{"formula": "rhombohedral Ba2Ni2In", "sg": "#166", "case": "under 4 GPa pressure", "xc": "HSEsol", "electronic density of states near the Fermi level (within about 0.2 eV) [states/eV per atom]": 0.859}
{"formula": "CaAuCuSi2", "sg": "I-4m2", "xc": "LDA", "electronic density of states near the Fermi level (within about 0.2 eV) [states/eV per atom]": 0.278}
{"formula": "tetragonal BaV2P2", "sg": "#139", "xc": "AM05", "electronic density of states near the Fermi level (within about 0.2 eV) [states/eV per atom]": 0.654}
{"formula": "tetragonal Nb3TiRh2", "sg": "#99", "case": "cell parameters taken from Hf3TiRh2", "xc": "r²SCAN+SOC", "electronic density of states near the Fermi level (within about 0.2 eV) [states/eV per atom]": 1.115}